First-principles data

rev-vdW-DF2//r2SCAN+rVV10 gives AlCl3 adsorbed on Si(111), with one F on each top Si atom (coverage 0.87 per nm², intact) (remark: not checked against measurements; an idealized termination) an adsorption energy per half Al2Cl6 molecule consumed, free Al2Cl6 as reference of 0.17 eV.

r2SCAN+rVV10 gives TMA/TiC(100) (clean surface) (associative (non-dissociative) adsorption at 0.82 nm⁻²) (remark: this method missed its lab check) an E(adsorbate/surface) − E(surface) − ½E(Al2Me6) of -1.36 eV.

HSE06-D3//r2SCAN+rVV10 gives AlMe3 adsorbed on bare amorphous InGaZnO4 (coverage 0.86 per nm², intact) (remark: not checked against measurements; one small patch, and a learned potential made the glass; at best metastable, as a reacted form is lower in r2SCAN+rVV10) an E(adsorbate/surface) − E(surface) − ½E(Al2Me6) of -1.92 eV.

rev-vdW-DF2//r2SCAN+rVV10 predicts that AlCl3 adsorbed on fluorinated anatase TiO2(001), with 4.7 terminal F per nm² (associative (non-dissociative) adsorption at 0.78 nm⁻²) (remark: not checked against measurements; the real surface's reconstruction is left out) has an adsorption energy per half Al2Cl6 molecule consumed, free Al2Cl6 as reference of -0.79 eV.

r2SCAN+rVV10 predicts that one H2O molecule on free-standing monolayer 1H-MoS2 with one Mo vacancy (remark: r2SCAN+rVV10 missed its lab check on the few such cases measured) has an adsorption energy E_ads in the physisorbed state (negative when bound) of -0.192 eV.

BEEF-vdW on rescaled rev-vdW-DF2 geometries gives atomic C on the stepped Mo(321) surface (1.8 carbon atoms per square nanometre, energetically most favourable site) (remark: the same calculation in rev-vdW-DF2 missed its lab check on pure metals) a C adsorption energy relative to gas-phase CH4 − 2 H2 (negative = exothermic) of 1.09 eV.

r2SCAN+rVV10 on rescaled rev-vdW-DF2 geometries predicts that the atomic H adsorbate on the Si-terminated IrSi (011) facet (axes b < a < c, 1.3 H atoms/nm², most stable site) (remark: the same calculation in rev-vdW-DF2 missed its lab check on pure metals) has an adsorption energy of H relative to ½ H2(g) (negative = exothermic) of -0.53 eV.

RPBE-D3//r2SCAN+rVV10 predicts that AlCl3 on AlN(10-10) with full OH coverage of the top Al atoms and full H coverage of the top N atoms (one per atom) (associative (non-dissociative) adsorption at 1.08 nm⁻²) (remark: not checked against measurements; the surface is metastable, as it has a lower form; a bond of the surface opens) has an adsorption energy per half Al2Cl6 molecule consumed, free Al2Cl6 as reference of -1.31 eV.

r2SCAN+rVV10 predicts that AlMe2Cl adsorbed on bare TiN(111), ending in Ti (associative (non-dissociative) adsorption at 1.08 nm⁻²) (remark: this method missed its lab check; the slab's magnetism is unchecked; the slab's magnetism is probably much exaggerated; at best metastable, as a reacted form is lower in r2SCAN+rVV10) has a ΔE_ads relative to ½ [Al(CH3)2Cl]2(g) of -2.17 eV.

ωB97M-V//r2SCAN+rVV10 gives adsorption structure of AlCl3 on bare, non-hydroxylated α-Al2O3(1-102) (associative (non-dissociative) adsorption at 0.82 nm⁻²) (remark: not checked against measurements) an adsorption energy per half Al2Cl6 molecule consumed, free Al2Cl6 as reference of -3.04 eV.

RPBE-D3(0) on r2SCAN+rVV10 geometries predicts that one Kr atom on substrate-free graphene with a hexagonal six-vacancy cluster and N_C substitutions at its 6 rim sites (remark: r2SCAN+rVV10 missed its lab check on the few such cases measured) has an adsorption energy E_ads in the physisorbed state (negative when bound) of -0.150 eV.

BEEF-vdW on rescaled rev-vdW-DF2 geometries gives atomic O on the Al/Ir-terminated IrAl(110) surface (2.0 O atoms/nm², most stable site) (remark: the same calculation in rev-vdW-DF2 missed its lab check on pure metals) an energy of adsorption per O atom from H2O gas with release of H2 gas (negative for an exothermic process) of -0.32 eV.

RPBE//r2SCAN+rVV10 gives the reaction GaCl(g) → GaCl* (adsorption of a growth species) on GaN(0001)-(2×2)-Ga_ad, clean surface (1.05 nm² surface cell) (remark: not checked against measurements) an adsorption energy E(surface + adsorbate) − E(surface) − E(free adsorbate) of -1.07 eV.

BEEF-vdW on rescaled rev-vdW-DF2 geometries gives atomic P on the Al-terminated γ-TiAl(110) surface (indices of the four-atom cell, 1.5 P atoms/nm², most stable site) (remark: the same calculation in rev-vdW-DF2 missed its lab check on pure metals) an energy of adsorption per phosphorus atom from PH3 gas with 3/2 H2 gas given off (negative for an exothermic process) of -1.41 eV.

rev-vdW-DF2//r2SCAN+rVV10 predicts that the reaction GaCl(g) → GaCl* (adsorption of a growth species) on pristine mixed-dimer-terminated InP(001)-2×4 (2.77 nm² surface cell) (remark: not checked against measurements; a bond of the slab itself opens) has an adsorption energy E(surface + adsorbate) − E(surface) − E(free adsorbate) of -0.83 eV.

r2SCAN+rVV10 on rescaled rev-vdW-DF2 geometries gives atomic N on the Al-terminated RuAl(100) surface (1.4 N atoms/nm², most stable site) (remark: the same calculation in rev-vdW-DF2 missed its lab check on pure metals) an energy of adsorption per nitrogen atom from NH3 gas with 3/2 H2 gas given off (negative for an exothermic process) of 0.30 eV.